Computed values

When gaseous CH3CH(OH)CH2NCH2 (10 Pa in 100 Pa of N2) is calculated with unimolecular rate theory on r2SCAN-D4//PBE0-D3(BJ) (remark: the same calculation in ωB97M-V missed its lab check on main-group rates; faster routes may be missing), the log10 of the upper limit to the total single-step unimolecular decomposition rate in s⁻¹ at 100 °C is -17.8, the log10 of the upper limit to the total single-step unimolecular decomposition rate in s⁻¹ at 200 °C is -9.8, the log10 of the upper limit to the total single-step unimolecular decomposition rate in s⁻¹ at 300 °C is -4.6, the log10 of the upper limit to the total single-step unimolecular decomposition rate in s⁻¹ at 400 °C is -1.0 and the temperature where the upper bound to the summed rate of one-step unimolecular decomposition pathways equals 0.01 s⁻¹ is 370 °C.

We ran unimolecular rate theory on PBE0-D3(BJ) on gaseous ScCp3 (10 Pa in 100 Pa of N2) (remark: the same calculation in ωB97M-V missed its lab check on main-group rates) and found that its log10 of the upper limit to the total single-step unimolecular decomposition rate in s⁻¹ at 100 °C is -18.2, its log10 of the upper limit to the total single-step unimolecular decomposition rate in s⁻¹ at 200 °C is -9.8, its log10 of the upper limit to the total single-step unimolecular decomposition rate in s⁻¹ at 300 °C is -4.4, its log10 of the upper limit to the total single-step unimolecular decomposition rate in s⁻¹ at 400 °C is -0.6 and its temperature where the upper bound to the summed rate of one-step unimolecular decomposition pathways equals 0.01 s⁻¹ is 360 °C.

When gaseous NiO (10 Pa in 100 Pa of N2) is calculated with unimolecular rate theory on CCSD(T)//PBE0-D3(BJ) (remark: the same calculation in ωB97M-V missed its lab check on main-group rates; a large T1 diagnostic; the program warned about an electronic state; a ground state's spin is unsure), the log10 of the upper limit to the total single-step unimolecular decomposition rate in s⁻¹ at 100 °C is -43.1, the log10 of the upper limit to the total single-step unimolecular decomposition rate in s⁻¹ at 200 °C is -32.6, the log10 of the upper limit to the total single-step unimolecular decomposition rate in s⁻¹ at 300 °C is -25.7 and the log10 of the upper limit to the total single-step unimolecular decomposition rate in s⁻¹ at 400 °C is -20.9.

When gaseous PtCl2 (10 Pa in 100 Pa of N2) is calculated with unimolecular rate theory on PBE0-D3(BJ) (remark: the same calculation in ωB97M-V missed its lab check on main-group rates; spin-orbit coupling is treated only roughly), the log10 of the upper limit to the total single-step unimolecular decomposition rate in s⁻¹ at 100 °C is -37.3, the log10 of the upper limit to the total single-step unimolecular decomposition rate in s⁻¹ at 200 °C is -27.2, the log10 of the upper limit to the total single-step unimolecular decomposition rate in s⁻¹ at 300 °C is -20.7 and the log10 of the upper limit to the total single-step unimolecular decomposition rate in s⁻¹ at 400 °C is -16.1.

When gaseous AlF2I (10 Pa in 100 Pa of N2) is calculated with unimolecular rate theory on ωB97M-V//PBE0-D3(BJ) (remark: this method missed its lab check on main-group rates), the log10 of the upper limit to the total single-step unimolecular decomposition rate in s⁻¹ at 100 °C is -32.9, the log10 of the upper limit to the total single-step unimolecular decomposition rate in s⁻¹ at 200 °C is -23.4, the log10 of the upper limit to the total single-step unimolecular decomposition rate in s⁻¹ at 300 °C is -17.2 and the log10 of the upper limit to the total single-step unimolecular decomposition rate in s⁻¹ at 400 °C is -13.0.

When gaseous MoCl4 (10 Pa in 100 Pa of N2) is calculated with unimolecular rate theory on ωB97M(2)//PBE0-D3(BJ) (remark: the same calculation in ωB97M-V missed its lab check on main-group rates), the log10 of the upper limit to the total single-step unimolecular decomposition rate in s⁻¹ at 100 °C is -29.5, the log10 of the upper limit to the total single-step unimolecular decomposition rate in s⁻¹ at 200 °C is -20.0, the log10 of the upper limit to the total single-step unimolecular decomposition rate in s⁻¹ at 300 °C is -14.1, the log10 of the upper limit to the total single-step unimolecular decomposition rate in s⁻¹ at 400 °C is -10.0 and the temperature where the upper bound to the summed rate of one-step unimolecular decomposition pathways equals 0.01 s⁻¹ is 785 °C.

We ran unimolecular rate theory on ωB97M(2)//PBE0-D3(BJ) on gaseous HfBr4 (10 Pa in 100 Pa of N2) (remark: the same calculation in ωB97M-V missed its lab check on main-group rates) and found that its log10 of the upper limit to the total single-step unimolecular decomposition rate in s⁻¹ at 100 °C is -43.7, its log10 of the upper limit to the total single-step unimolecular decomposition rate in s⁻¹ at 200 °C is -30.9, its log10 of the upper limit to the total single-step unimolecular decomposition rate in s⁻¹ at 300 °C is -22.7 and its log10 of the upper limit to the total single-step unimolecular decomposition rate in s⁻¹ at 400 °C is -17.1.

We ran unimolecular rate theory on ωB97M(2)//PBE0-D3(BJ) on gaseous WOCl4 (10 Pa in 100 Pa of N2) (remark: the same calculation in ωB97M-V missed its lab check on main-group rates) and found that its log10 of the upper limit to the total single-step unimolecular decomposition rate in s⁻¹ at 100 °C is -21.6, its log10 of the upper limit to the total single-step unimolecular decomposition rate in s⁻¹ at 200 °C is -13.5, its log10 of the upper limit to the total single-step unimolecular decomposition rate in s⁻¹ at 300 °C is -8.5, its log10 of the upper limit to the total single-step unimolecular decomposition rate in s⁻¹ at 400 °C is -5.1 and its temperature where the upper bound to the summed rate of one-step unimolecular decomposition pathways equals 0.01 s⁻¹ is 540 °C.

We ran unimolecular rate theory on ωB97M(2)//PBE0-D3(BJ) on gaseous PhEt (10 Pa in 100 Pa of N2, PhEt: ethylbenzene) (remark: the same calculation in ωB97M-V missed its lab check on main-group rates; faster routes may be missing) and found that its log10 of the upper limit to the total single-step unimolecular decomposition rate in s⁻¹ at 100 °C is -28.3, its log10 of the upper limit to the total single-step unimolecular decomposition rate in s⁻¹ at 200 °C is -18.4, its log10 of the upper limit to the total single-step unimolecular decomposition rate in s⁻¹ at 300 °C is -11.9, its log10 of the upper limit to the total single-step unimolecular decomposition rate in s⁻¹ at 400 °C is -7.3 and its temperature where the upper bound to the summed rate of one-step unimolecular decomposition pathways equals 0.01 s⁻¹ is 570 °C.

When gaseous Hdmpd (10 Pa in 100 Pa of N2, Hdmpd: 2,4-dimethyl-1,3-pentadiene, dmpd: 2,4-dimethylpentadienyl) is calculated with unimolecular rate theory on CCSD(T)//PBE0-D3(BJ) (remark: the same calculation in ωB97M-V missed its lab check on main-group rates; faster routes may be missing), the log10 of the upper limit to the total single-step unimolecular decomposition rate in s⁻¹ at 100 °C is -31.9, the log10 of the upper limit to the total single-step unimolecular decomposition rate in s⁻¹ at 200 °C is -21.1, the log10 of the upper limit to the total single-step unimolecular decomposition rate in s⁻¹ at 300 °C is -14.0, the log10 of the upper limit to the total single-step unimolecular decomposition rate in s⁻¹ at 400 °C is -9.1 and the temperature where the upper bound to the summed rate of one-step unimolecular decomposition pathways equals 0.01 s⁻¹ is 620 °C.

We ran unimolecular rate theory on r2SCAN-D4//PBE0-D3(BJ) on gaseous SiI3N(CH3)2 (10 Pa in 100 Pa of N2) (remark: the same calculation in ωB97M-V missed its lab check on main-group rates) and found that its log10 of the upper limit to the total single-step unimolecular decomposition rate in s⁻¹ at 100 °C is -19.7, its log10 of the upper limit to the total single-step unimolecular decomposition rate in s⁻¹ at 200 °C is -11.9, its log10 of the upper limit to the total single-step unimolecular decomposition rate in s⁻¹ at 300 °C is -6.8, its log10 of the upper limit to the total single-step unimolecular decomposition rate in s⁻¹ at 400 °C is -3.3 and its temperature where the upper bound to the summed rate of one-step unimolecular decomposition pathways equals 0.01 s⁻¹ is 445 °C.

When gaseous WOBr2 (10 Pa in 100 Pa of N2) is calculated with unimolecular rate theory on r2SCAN-D4//PBE0-D3(BJ) (remark: the same calculation in ωB97M-V missed its lab check on main-group rates; a ground state's spin is unsure), the log10 of the upper limit to the total single-step unimolecular decomposition rate in s⁻¹ at 100 °C is -41.0, the log10 of the upper limit to the total single-step unimolecular decomposition rate in s⁻¹ at 200 °C is -29.7, the log10 of the upper limit to the total single-step unimolecular decomposition rate in s⁻¹ at 300 °C is -22.4 and the log10 of the upper limit to the total single-step unimolecular decomposition rate in s⁻¹ at 400 °C is -17.3.

When gaseous ZnBr2 (10 Pa in 100 Pa of N2) is calculated with unimolecular rate theory on PBE0-D3(BJ) (remark: the same calculation in ωB97M-V missed its lab check on main-group rates), the log10 of the upper limit to the total single-step unimolecular decomposition rate in s⁻¹ at 100 °C is -39.4, the log10 of the upper limit to the total single-step unimolecular decomposition rate in s⁻¹ at 200 °C is -28.8, the log10 of the upper limit to the total single-step unimolecular decomposition rate in s⁻¹ at 300 °C is -22.0 and the log10 of the upper limit to the total single-step unimolecular decomposition rate in s⁻¹ at 400 °C is -17.2.

We ran unimolecular rate theory on ωB97M(2)//PBE0-D3(BJ) on gaseous IrF6 (10 Pa in 100 Pa of N2) (remark: the same calculation in ωB97M-V missed its lab check on main-group rates) and found that its log10 of the upper limit to the total single-step unimolecular decomposition rate in s⁻¹ at 100 °C is -22.5, its log10 of the upper limit to the total single-step unimolecular decomposition rate in s⁻¹ at 200 °C is -13.8, its log10 of the upper limit to the total single-step unimolecular decomposition rate in s⁻¹ at 300 °C is -8.3, its log10 of the upper limit to the total single-step unimolecular decomposition rate in s⁻¹ at 400 °C is -4.7 and its temperature where the upper bound to the summed rate of one-step unimolecular decomposition pathways equals 0.01 s⁻¹ is 515 °C.

We ran unimolecular rate theory on PBE0-D3(BJ) on gaseous N2H4 (10 Pa in 100 Pa of N2) (remark: the same calculation in ωB97M-V missed its lab check on main-group rates; faster routes may be missing) and found that its log10 of the upper limit to the total single-step unimolecular decomposition rate in s⁻¹ at 100 °C is -23.8, its log10 of the upper limit to the total single-step unimolecular decomposition rate in s⁻¹ at 200 °C is -16.1, its log10 of the upper limit to the total single-step unimolecular decomposition rate in s⁻¹ at 300 °C is -11.1, its log10 of the upper limit to the total single-step unimolecular decomposition rate in s⁻¹ at 400 °C is -7.6 and its temperature where the upper bound to the summed rate of one-step unimolecular decomposition pathways equals 0.01 s⁻¹ is 675 °C.

When gaseous AlCl2F (10 Pa in 100 Pa of N2) is calculated with unimolecular rate theory on ωB97M(2)//PBE0-D3(BJ) (remark: the same calculation in ωB97M-V missed its lab check on main-group rates), the log10 of the upper limit to the total single-step unimolecular decomposition rate in s⁻¹ at 100 °C is -52.6, the log10 of the upper limit to the total single-step unimolecular decomposition rate in s⁻¹ at 200 °C is -38.7, the log10 of the upper limit to the total single-step unimolecular decomposition rate in s⁻¹ at 300 °C is -29.8 and the log10 of the upper limit to the total single-step unimolecular decomposition rate in s⁻¹ at 400 °C is -23.5.

We ran unimolecular rate theory on CCSD(T)//PBE0-D3(BJ) on gaseous RhF5 (10 Pa in 100 Pa of N2) (remark: the same calculation in ωB97M-V missed its lab check on main-group rates; a large T1 diagnostic) and found that its log10 of the upper limit to the total single-step unimolecular decomposition rate in s⁻¹ at 100 °C is -3.3, its log10 of the upper limit to the total single-step unimolecular decomposition rate in s⁻¹ at 200 °C is 0.0, its log10 of the upper limit to the total single-step unimolecular decomposition rate in s⁻¹ at 300 °C is 2.0, its log10 of the upper limit to the total single-step unimolecular decomposition rate in s⁻¹ at 400 °C is 3.3 and its temperature where the upper bound to the summed rate of one-step unimolecular decomposition pathways equals 0.01 s⁻¹ is 135 °C.

We ran unimolecular rate theory on PBE0-D3(BJ) on gaseous CH3CH(CH3)NCHCHNC(CH2)CH3 (10 Pa in 100 Pa of N2) (remark: the same calculation in ωB97M-V missed its lab check on main-group rates; faster routes may be missing) and found that its log10 of the upper limit to the total single-step unimolecular decomposition rate in s⁻¹ at 100 °C is -19.3, its log10 of the upper limit to the total single-step unimolecular decomposition rate in s⁻¹ at 200 °C is -11.2, its log10 of the upper limit to the total single-step unimolecular decomposition rate in s⁻¹ at 300 °C is -5.9, its log10 of the upper limit to the total single-step unimolecular decomposition rate in s⁻¹ at 400 °C is -2.2 and its temperature where the upper bound to the summed rate of one-step unimolecular decomposition pathways equals 0.01 s⁻¹ is 405 °C.

We ran unimolecular rate theory on ωB97M(2)//PBE0-D3(BJ) on gaseous Ru(CO)4 (10 Pa in 100 Pa of N2) (remark: the same calculation in ωB97M-V missed its lab check on main-group rates; faster routes may be missing) and found that its log10 of the upper limit to the total single-step unimolecular decomposition rate in s⁻¹ at 100 °C is -6.3, its log10 of the upper limit to the total single-step unimolecular decomposition rate in s⁻¹ at 200 °C is -1.0, its log10 of the upper limit to the total single-step unimolecular decomposition rate in s⁻¹ at 300 °C is 2.4, its log10 of the upper limit to the total single-step unimolecular decomposition rate in s⁻¹ at 400 °C is 4.8 and its temperature where the upper bound to the summed rate of one-step unimolecular decomposition pathways equals 0.01 s⁻¹ is 175 °C.

When gaseous BBr3 (10 Pa in 100 Pa of N2) is calculated with unimolecular rate theory on PBE0-D3(BJ) (remark: the same calculation in ωB97M-V missed its lab check on main-group rates), the log10 of the upper limit to the total single-step unimolecular decomposition rate in s⁻¹ at 100 °C is -42.7, the log10 of the upper limit to the total single-step unimolecular decomposition rate in s⁻¹ at 200 °C is -31.0, the log10 of the upper limit to the total single-step unimolecular decomposition rate in s⁻¹ at 300 °C is -23.5 and the log10 of the upper limit to the total single-step unimolecular decomposition rate in s⁻¹ at 400 °C is -18.2.

When gaseous ZrCpCl3 (10 Pa in 100 Pa of N2) is calculated with unimolecular rate theory on ωB97M-V//PBE0-D3(BJ) (remark: this method missed its lab check on main-group rates), the log10 of the upper limit to the total single-step unimolecular decomposition rate in s⁻¹ at 100 °C is -38.5, the log10 of the upper limit to the total single-step unimolecular decomposition rate in s⁻¹ at 200 °C is -26.3, the log10 of the upper limit to the total single-step unimolecular decomposition rate in s⁻¹ at 300 °C is -18.4, the log10 of the upper limit to the total single-step unimolecular decomposition rate in s⁻¹ at 400 °C is -12.9 and the temperature where the upper bound to the summed rate of one-step unimolecular decomposition pathways equals 0.01 s⁻¹ is 755 °C.

When gaseous cyclo[C(CH3)CH2CH2CHCHCH] (10 Pa in 100 Pa of N2) is calculated with unimolecular rate theory on ωB97M-V//PBE0-D3(BJ) (remark: this method missed its lab check on main-group rates; faster routes may be missing), the log10 of the upper limit to the total single-step unimolecular decomposition rate in s⁻¹ at 100 °C is -27.0, the log10 of the upper limit to the total single-step unimolecular decomposition rate in s⁻¹ at 200 °C is -17.7, the log10 of the upper limit to the total single-step unimolecular decomposition rate in s⁻¹ at 300 °C is -11.7, the log10 of the upper limit to the total single-step unimolecular decomposition rate in s⁻¹ at 400 °C is -7.4 and the temperature where the upper bound to the summed rate of one-step unimolecular decomposition pathways equals 0.01 s⁻¹ is 590 °C.

When gaseous Co(acac)2 (10 Pa in 100 Pa of N2, acac: acetylacetonate) is calculated with unimolecular rate theory on r2SCAN-D4//PBE0-D3(BJ) (remark: the same calculation in ωB97M-V missed its lab check on main-group rates), the log10 of the upper limit to the total single-step unimolecular decomposition rate in s⁻¹ at 100 °C is -20.5, the log10 of the upper limit to the total single-step unimolecular decomposition rate in s⁻¹ at 200 °C is -11.6, the log10 of the upper limit to the total single-step unimolecular decomposition rate in s⁻¹ at 300 °C is -6.2, the log10 of the upper limit to the total single-step unimolecular decomposition rate in s⁻¹ at 400 °C is -3.0 and the temperature where the upper bound to the summed rate of one-step unimolecular decomposition pathways equals 0.01 s⁻¹ is 435 °C.

When gaseous CH2CO (10 Pa in 100 Pa of N2) is calculated with unimolecular rate theory on PBE0-D3(BJ) (remark: the same calculation in ωB97M-V missed its lab check on main-group rates; faster routes may be missing; the fastest channel needs a change of spin, so may be far slower), the log10 of the upper limit to the total single-step unimolecular decomposition rate in s⁻¹ at 100 °C is -35.8, the log10 of the upper limit to the total single-step unimolecular decomposition rate in s⁻¹ at 200 °C is -25.5, the log10 of the upper limit to the total single-step unimolecular decomposition rate in s⁻¹ at 300 °C is -18.8 and the log10 of the upper limit to the total single-step unimolecular decomposition rate in s⁻¹ at 400 °C is -14.2.